DFT results

r2SCAN Berry phase and orbital centroids gives hBN with C on B(0,0) N(-1,-2) at (+2, +2)% strain a Stark difference dipole of 12.2 D.